Simulation summary

- wurtzite AlN (space group P63mc), Be on Al's site next to Mg on Al's site, charge 0, C1 symmetry: r2SCAN meta-GGA interatomic distance d_Be–N from the defect Be, averaged over 3 adjacent N atoms 1.698 Å, net μ_spin 2 Bohr magnetons
- wurtzite GaN (space group P63mc), Be on Ga's site next to O on N's site, charge 0, C3v symmetry: r2SCAN meta-GGA interatomic distance d_Be–N from the defect Be, averaged over 3 adjacent N atoms 1.735 Å, interatomic distance d_O–Ga from the defect O, averaged over 3 adjacent Ga atoms 1.958 Å, net μ_spin 0 Bohr magnetons